DFT results

| crystal | symmetry | case | method | hole effective mass m<sub>h</sub>* harmonically averaged over directions [m₀] | experiment |
|---|---|---|---|---|---|
| AgI | F-43m | - | rSCAN | 0.475 | - |
| cadmoselite (CdSe) | - | P = 2 GPa | revPBE | 0.215 | CdSe (P63mc) at ambient pressure: hole mass 0.6 m_e |
| BeCd<sub>2</sub>SeTe<sub>2</sub> | I-4m2 | - | WC | 0.205 | - |
| BGaPSb | P3m1 | - | DFT (LDA) | 0.240 | - |